According to LDA on r2SCAN+rVV10 geometries, an unsupported (001) nanosheet comprising 6 cationic layers of m-ZrO₂ (P21/c) (2×1 cell, bare, 1 Mg on Zr sites and 1 O vacancy per 54 Å² cell, dopants in the outermost cation layer) (remark: not checked against measurements) has a solution energy of Mg taking up rock-salt MgO and giving off monoclinic ZrO₂ of 0.054 eV per Mg and a doping-induced shift of the dopant-side vacuum level relative to the far-side vacuum level of -0.53 eV.